We ran r2SCAN molecular dynamics on one impact of a neutral 15 eV He atom on pristine tungsten (100) surface (incident along the normal, on a line that passes 0.35 Å from W 1.5 Å below the top and 1.87 Å from W 3.1 Å below the top, slab at 0 K, depths below the host's highest atom, negative above it) (remark: one trajectory, not a mean) and found that its projectile kinetic energy at 0.5 fs is 14.89 eV, its projectile kinetic energy at 2.9 fs is 14.64 eV, its projectile kinetic energy at 5.4 fs is 14.02 eV, its projectile kinetic energy at 7.9 fs is 12.79 eV, its projectile kinetic energy at 10.6 fs is 11.11 eV and its projectile kinetic energy at 14.2 fs is 1.72 eV.
We ran r2SCAN molecular dynamics on one impact of a neutral 14.3 eV Xe atom on bare Pt(111) (incident at 45° from the normal, on a line that passes 1.84 Å from Pt at the top and 1.91 Å from Pt at the top, slab at 0 K, depths below the host's highest atom, negative above it) (remark: one trajectory, not a mean) and found that its projectile kinetic energy at 251.2 fs is 7.02 eV.